Calculated properties

r²SCAN gives monoclinic SrCCl [C2/m] a me* (14° from [001]) of 0.69 m_0, a me* along b of 1.1 m_0 and an effective electron mass at 14° to the a* axis of 1.3 m_0.
r²SCAN gives tetragonal ThFe2Ge2 [I4/mmm] a real part of the dielectric function at 633 nm of 2.9 and an imaginary permittivity ε″ at 633 nm of 22.
r²SCAN predicts that monoclinic SrCa5O6 [C2/m] has a ΔE_hull of 19 meV per atom, an atomization energy per atom of 5.60 eV atom⁻¹ and a ρ_calc of 3.70 g/cm³.
r²SCAN predicts that Ba2Au4Zn3Al [P-4m2] has an atomic volume of 22.7 Å³ per atom.